Calculated properties

rhombohedral MoBr3 (R-3c, rhombohedral) by r2SCAN+U+rVV10 => theoretical density 5.19 g/cm^3, decomposition energy (negative if stable) 97 meV/atom; vs measured: MoBr3 (phase not stated): density 4.89 g/cm³
NbCrCo2 (P4/mmm) by r²SCAN => theoretical density 8.27 g/cm^3, decomposition energy (negative if stable) 50 meV/atom, cohesion energy 4.86 eV atom⁻¹, DOS at the Fermi level 0.58 per eV per atom
monoclinic FeScGaAlN4 (Cm, monoclinic) by r²SCAN => theoretical density 4.69 g/cm^3, decomposition energy (negative if stable) 96 meV/atom, cohesion energy 5.34 eV atom⁻¹
D019 Co3Pt (P63/mmc) by r²SCAN => theoretical density 12.88 g/cm^3, decomposition energy (negative if stable) -49 meV/atom, cohesion energy 5.08 eV atom⁻¹, DOS at the Fermi level 0.49 per eV per atom
LaAu3C3 (C2/m) by r²SCAN => theoretical density 10.41 g/cm^3, decomposition energy (negative if stable) 59 meV/atom, cohesion energy 5.68 eV atom⁻¹, DOS at the Fermi level 0.25 per eV per atom
monoclinic V3Se5 (C2/c, monoclinic) by r2SCAN+rVV10 => theoretical density 5.66 g/cm^3, decomposition energy (negative if stable) 15 meV/atom, cohesion energy 4.49 eV atom⁻¹, DOS at the Fermi level 0.24 per eV per atom
orthorhombic CaSeO4 (Ima2, orthorhombic) by r²SCAN => theoretical density 3.25 g/cm^3, decomposition energy (negative if stable) 457 meV/atom, cohesion energy 4.02 eV atom⁻¹; vs measured: CaSeO4 (tetragonal, I41/a): density 3.93 g/cm³
tetragonal AgZn2(PO4)2 (I4cm, tetragonal) by r²SCAN => theoretical density 3.76 g/cm^3, decomposition energy (negative if stable) 41 meV/atom, cohesion energy 4.57 eV atom⁻¹
Cs2ZnSn (Cmcm) by r²SCAN => theoretical density 4.23 g/cm^3, decomposition energy (negative if stable) -33 meV/atom, cohesion energy 1.77 eV atom⁻¹
CoNiIr3In2 (Cm) by r²SCAN => theoretical density 14.72 g/cm^3, decomposition energy (negative if stable) 200 meV/atom, cohesion energy 5.01 eV atom⁻¹, DOS at the Fermi level 0.72 per eV per atom
tetragonal Ag2Zn2O5 (P4_2mc, tetragonal) by r²SCAN => theoretical density 5.82 g/cm^3, decomposition energy (negative if stable) 169 meV/atom, cohesion energy 3.17 eV atom⁻¹
tetragonal TbFeC (P4_2/mmc, tetragonal) by r²SCAN => theoretical density 7.82 g/cm^3, decomposition energy (negative if stable) 24 meV/atom, DOS at the Fermi level 0.34 per eV per atom
orthorhombic Sm4EuNi3C (Cmcm, orthorhombic) by r²SCAN => theoretical density 7.57 g/cm^3, decomposition energy (negative if stable) 54 meV/atom, DOS at the Fermi level 0.62 per eV per atom
ZrN2O5 (P-1) by r2SCAN+rVV10 => theoretical density 3.28 g/cm^3, decomposition energy (negative if stable) 54 meV/atom, cohesion energy 5.24 eV atom⁻¹
CoAlCrBSe6 (C2/m) by r2SCAN+rVV10 => theoretical density 5.43 g/cm^3, decomposition energy (negative if stable) 90 meV/atom, cohesion energy 4.03 eV atom⁻¹, DOS at the Fermi level 0.36 per eV per atom
alpha-MnAs (P6_3/mmc, hexagonal) by r²SCAN => theoretical density 6.21 g/cm^3, decomposition energy (negative if stable) -66 meV/atom, cohesion energy 3.50 eV atom⁻¹, DOS at the Fermi level 0.40 per eV per atom; vs measured: density 6.2 g/cm³ (hexagonal, X-ray diffraction)
monoclinic ordered Ga1.5Al0.5O3 (P2_1/c, monoclinic) by r²SCAN => theoretical density 5.42 g/cm^3, cohesion energy 5.30 eV atom⁻¹
hexagonal Zn2FeScO5 (P6_3/mmc, hexagonal) by r2SCAN+U => theoretical density 4.96 g/cm^3, decomposition energy (negative if stable) 29 meV/atom
1T-HfS2, without spin polarization by r2SCAN+rVV10 => theoretical density 6.00 g/cm^3, cohesion energy 6.09 eV atom⁻¹; vs measured: HfS2 (P-3m1): density 6.18 g/cm³ (pycnometry)
W2CuSn (P3) by r²SCAN => theoretical density 11.91 g/cm^3, decomposition energy (negative if stable) 69 meV/atom, cohesion energy 5.70 eV atom⁻¹, DOS at the Fermi level 0.30 per eV per atom
monoclinic MgB2C3 (C2/c, monoclinic) by r²SCAN => theoretical density 2.34 g/cm^3, cohesion energy 6.28 eV atom⁻¹
Ti11SnN11 (P4/mmm) by r²SCAN => theoretical density 5.49 g/cm^3, decomposition energy (negative if stable) 59 meV/atom, cohesion energy 6.47 eV atom⁻¹, DOS at the Fermi level 0.39 per eV per atom
Li2CdGe (Fm-3m) by r²SCAN => theoretical density 5.08 g/cm^3, decomposition energy (negative if stable) 77 meV/atom, cohesion energy 2.28 eV atom⁻¹, DOS at the Fermi level 0.32 per eV per atom
rhombohedral BeB2O4 (R-3, rhombohedral) by PBEsol => theoretical density 3.16 g/cm^3, decomposition energy (negative if stable) -44 meV/atom
rhombohedral Mg3Be4P4S (R-3m, rhombohedral) by r2SCAN+rVV10 => theoretical density 2.49 g/cm^3, decomposition energy (negative if stable) 2 meV/atom, cohesion energy 3.95 eV atom⁻¹
monoclinic AuZn2Bi (Cm, monoclinic), without spin polarization by r2SCAN+rVV10 => theoretical density 11.08 g/cm^3, cohesion energy 2.55 eV atom⁻¹, DOS at the Fermi level 0.236 per eV per atom
trigonal Rh2Al2Bi (P3m1, trigonal) by r2SCAN+rVV10 => theoretical density 8.85 g/cm^3, decomposition energy (negative if stable) 33 meV/atom, cohesion energy 5.23 eV atom⁻¹, DOS at the Fermi level 0.22 per eV per atom
monoclinic GeMo2N4 (Pc, monoclinic) by r²SCAN => theoretical density 6.75 g/cm^3, decomposition energy (negative if stable) 6 meV/atom, cohesion energy 5.32 eV atom⁻¹, DOS at the Fermi level 0.01 per eV per atom
triclinic Zr6NS8O33F9 (P1, triclinic) by r²SCAN => theoretical density 2.01 g/cm^3, decomposition energy (negative if stable) 62 meV/atom, cohesion energy 5.14 eV atom⁻¹
monoclinic TiRu3B2 (C2/m, monoclinic) by r²SCAN => theoretical density 9.19 g/cm^3, decomposition energy (negative if stable) 43 meV/atom, cohesion energy 6.51 eV atom⁻¹, DOS at the Fermi level 0.36 per eV per atom
Bi2MnSnS6 (P42/nnm) by r2SCAN+rVV10 => theoretical density 5.06 g/cm^3, decomposition energy (negative if stable) 134 meV/atom, cohesion energy 3.52 eV atom⁻¹
Nb5Si2 (Fmmm) by r²SCAN => theoretical density 7.41 g/cm^3, decomposition energy (negative if stable) 80 meV/atom, cohesion energy 6.41 eV atom⁻¹, DOS at the Fermi level 0.73 per eV per atom